DFT results

[r²SCAN] amorphous ternary oxide containing indium and zinc in a mole ratio of 1 to 2, O atom (bonded to 1 In and 3 Zn; 3.95 Å from the defect) at an O vacancy (charge 0; the missing O was bonded to 2 In and 2 Zn; nearest metals In at 2.0 Å, Zn at 2.0 Å, Zn at 2.1 Å, In at 2.4 Å and Zn at 3.4 Å) (remark: not checked against measurements; a learned potential made the glass; it may ionize in a larger cell; with the core hole its sign may differ): ΔE_B(O 1s, initial state) with respect to the pristine-film O average = 0.08 eV, initial-state chemical shift of the O 1s XPS binding energy from the same atom's defect-free value = -0.06 eV
[optB88-vdW//rev-vdW-DF2] *CH₂CHCO → *CHCHCO + *H over Co(0001) (remark: the same calculation in rev-vdW-DF2 missed its lab check): E_TS − E_IS, with the adsorbed reactant as initial state = 0.45 eV
[LDA on r2SCAN geometries] NiSi₂ in Fm3̄m, shear displacement by [100] across the (001) plane, interlayer gap 1.31 Å at the cut, pre-compressed by 3% along the slip-plane normal, stress held constant and its work counted (remark: not checked against measurements): unstable stacking-fault energy, relaxed only along the normal = 1766 mJ/m²
[PBEsol] WSi₂ in I4/mmm, C11b structure, equibiaxial tension in the (100) plane, out-of-plane stress relaxed: average biaxial true stress at 0.8% equibiaxial strain = 4.23 GPa, average biaxial true stress at 2% equibiaxial strain = 9.96 GPa, average biaxial true stress at 4% equibiaxial strain = 17.8 GPa, average biaxial true stress at 6% equibiaxial strain = 23.6 GPa, average biaxial true stress at 8% equibiaxial strain = 27.8 GPa
[harmonic transition-state theory on RPBE//rev-vdW-DF2] *NH₂N → *NH₂ + *N over Rh(111): log10(k_1/s⁻¹), forward step, T = 200 °C = 4.0, log10(k_1/s⁻¹), forward step, T = 300 °C = 5.5, log10(k_1/s⁻¹), forward step, T = 400 °C = 6.6, 300 °C reverse rate constant per site at unit coverages, log10(k/s⁻¹) = -1.9
[a collision-limit estimate on r2SCAN-D4//PBE0-D3(BJ)] gas-phase reaction Si(CF3)(OMe)3 → Si(CF3)(OMe)2 + OMe (remark: not checked against measurements): upper limit of log10 k∞ (k∞ in s⁻¹) at 200 °C = -32.7, upper limit of log10 k∞ (k∞ in s⁻¹) at 300 °C = -23.5, upper limit of log10 k∞ (k∞ in s⁻¹) at 400 °C = -17.1
[scalar-relativistic PBE0] free pair of neutral titanium and lutetium atoms, lowest-energy state found, zero impact parameter, as a function of c.m. collision energy (remark: not checked against measurements): classical turning point at 1 eV = 1.939 Å, classical turning point at 3 eV = 1.768 Å, classical turning point at 10 eV = 1.545 Å, classical turning point at 30 eV = 1.316 Å, classical turning point at 100 eV = 1.052 Å, classical turning point at 300 eV = 0.831 Å
[r2SCAN+rVV10//rev-vdW-DF2] atomic Cl adsorbate/Mo(321) system (remark: the same calculation in rev-vdW-DF2 missed its lab check): surface binding energy of the adsorbate, E_b (negative if bound) = -4.90 eV, formation energy w.r.t. HCl(g) + H₂(g) = -2.63 eV
[r²SCAN] O_i defect in amorphous Ga-Zn oxide, cation ratio Ga:Zn = 1:5, site where the 0 charge state forms a peroxide anion, each O coordinated to two Zn, at 2.03 and 2.04 Å for one O and 1.90 and 2.16 Å for the other (remark: a learned potential made the glass; not checked against measurements, and a related check on crystals missed; one site in one model): (2-/0) CTL above the VBM = 0.18 eV
[r2SCAN-D4//ωB97X-D3(BJ)] gas-phase dissociation AlH(nPr) → AlH + nPr (remark: not checked against measurements): bond dissociation energy at 0 K = 1.87 eV
[harmonic transition-state theory on r2SCAN+rVV10//rev-vdW-DF2] decomposition of adsorbed SiH₃ to adsorbed SiH₂ and adsorbed H on silicon-terminated TiSi(210) (indexed with b < c < a) (remark: the same calculation in rev-vdW-DF2 missed its lab check on barriers): log10(k_1/s⁻¹), forward step, T = 200 °C = 10.8, log10(k_1/s⁻¹), forward step, T = 300 °C = 11.2, log10(k_1/s⁻¹), forward step, T = 400 °C = 11.6, 300 °C reverse rate constant per site at unit coverages, log10(k/s⁻¹) = 11.9
[PBE0-D3(BJ)//ωB97X-D3(BJ)] gaseous HfCl4(C2H4), name: tetrachloro(ethylene)hafnium (remark: not checked against measurements; DFT may falsely share the charge between the ion's pieces): adiabatic ionization energy (cation is a weakly bound complex of fragments) = 9.59 eV
[ωB97X-D3(BJ)] gaseous PH2(OtBu), name: (tert-butoxy)phosphine: r(P-H) (center to ligand) = 1.428 Å, interatomic distance d(P-O) = 1.630 Å, H–P–H valence angle = 92 deg, H–P–O interatomic angle = 102 deg
[RPBE on rescaled rev-vdW-DF2 geometries] N in place of one Sc atom 0.2 Å below the Al/Sc-terminated Al3Sc(111) surface, N relaxes off the site (remark: the same calculation in rev-vdW-DF2 missed its lab check on pure metals; run without spin, though it may be magnetic; metastable, as a structure with a displaced host atom lies lower): ΔE_sub (N from NH₃(g) − 3/2 H₂(g), Sc to Sc(s)) = 2.44 eV, energy of the impurity at this site relative to the same kind of site 4.9 Å deep (negative means more stable here) = -0.26 eV
[transition-state theory on rev-vdW-DF2//r2SCAN+rVV10] W(110) (clean surface), reaction Hf(OtBu)4 → Hf(OtBu)3* + OtBu* (Hf(OtBu)4 = tetrakis(tert-butoxo)hafnium) at a full inhibitor layer of acetic acid (bound by AcOH → C2H3O2* + ½ H2; 7.4 per nm²), less one molecule per cell,, 1.48 nm² slab cell, gas phase at 10 Pa (remark: not checked against measurements; from a constrained structure, not a true saddle; the final products' energy is unknown; the inhibitors move aside, over an unknown barrier; with estimated vibrations): log10(net TOF / s⁻¹) at 150 °C, without competing reactions = -71.0, log10(net TOF / s⁻¹) at 250 °C, without competing reactions = -58.8, log10(net TOF / s⁻¹) at 350 °C, without competing reactions = -50.5
[r²SCAN] amorphous In-Ga-Zn oxide (In:Ga:Zn = 4:2:3), Ga atom (bonded to 4 O and 1 H; to 5 O without the defect; 1.98 Å from the defect) at an O vacancy holding one H (charge +1; as H on metal; the missing O was bonded to 2 In and 2 Ga; nearest metals Ga at 1.8 Å, Ga at 2.1 Å, In at 2.5 Å, In at 2.5 Å and Zn at 3.2 Å) (remark: such values missed their lab check; a learned potential made the glass): ⁷¹Ga quadrupolar coupling constant C_Q = 21.8 MHz, electric field gradient asymmetry parameter = 0.73